Zn4HgSeTe4 (P1) by PET-OMat-S+D3(BJ) (machine-learned potential) → bulk modulus 48 GPa
V2MoFe (Pmma) by PBEsol → bulk modulus 240 GPa
Cu8Ni4In3Sn (I4mm) by PET-OMat-S (machine-learned potential) → bulk modulus 126 GPa
BaIrCu (C2/m) by PBEsol → bulk modulus 65 GPa
CdGaSbTe (R3m) by PBEsol → bulk modulus 46 GPa
GaAlIn4P3Sb3 (Pmm2) by PBEsol → bulk modulus 56 GPa
CdZn4Se2Te3 (R3m) by Stillinger-Weber (force field) → bulk modulus 61 GPa
WIr2Al (P4/mmm) by PBEsol → bulk modulus 299 GPa
Y2Sc3 (I4/mmm) by PET-OMAD-S (machine-learned potential) → bulk modulus 44 GPa
CoPt2Cu (I4/mmm) by PBEsol → bulk modulus 238 GPa
Sb4SiSe7S (R3m) by PBEsol → bulk modulus 36 GPa
Y3CuO (Cmcm) by PBEsol → bulk modulus 85 GPa
SrCaGe4O10 (P1) by MACE-MPA-0 (machine-learned potential) → bulk modulus 127 GPa
Ti2FeIr2PdZnGa (I212121) by MACE-MPA-0 (machine-learned potential) → bulk modulus 184 GPa
zinc-blende BePo (F-43m) by PET-MAD-S 1.6 (machine-learned potential) → bulk modulus 48 GPa
NbW4Mo5 (P4/mmm) by PBEsol → bulk modulus 288 GPa
CaIrO4 (P2_1/c) by PBEsol → bulk modulus 132 GPa
Nb3W6TaMo2 (Immm) by r2SCAN → bulk modulus 266 GPa
Na2CuCl3 (I4/mmm) by r2SCAN → bulk modulus 35 GPa
Ba2ZrTaO6 (Fm-3m) by r2SCAN → bulk modulus 177 GPa
RuRh2NiAl4 (P4mm) by SevenNet-0 (machine-learned potential) → bulk modulus 183 GPa
WMo4S10 (Cm) by PET-OMat-S+D3(BJ) (machine-learned potential) → bulk modulus 58 GPa
MgRh4In3 (I4/mmm) by HSE06 → bulk modulus 163 GPa
Fe8Sn (I4/mmm) by PET-OMat-S (machine-learned potential) → bulk modulus 136 GPa
Cr2Co3Ni3 (Fmmm) by PET-OMat-S (machine-learned potential) → bulk modulus 172 GPa
MoO3 (molybdenum trioxide) (P4/nmm) by r2SCAN (remark: doubtful: two programs disagree under PBEsol) → bulk modulus 114 GPa
Ti2Ru3Sb2 (R3m) by PBEsol → bulk modulus 196 GPa
Mo2SSeTe2 (C2/m) by PET-MAD-S 1.6+D3(BJ) (machine-learned potential) → bulk modulus 39 GPa
Sr2Ca2SnPb3Te8 (C2/m) by PET-OMAD-S (machine-learned potential) → bulk modulus 39 GPa
W5Mo7 (C2/m) by PBEsol → bulk modulus 299 GPa
FeNi2 (Cmcm) by PBEsol → bulk modulus 217 GPa
TaNb3W4 (I4mm) by PET-OMat-S (machine-learned potential) → bulk modulus 226 GPa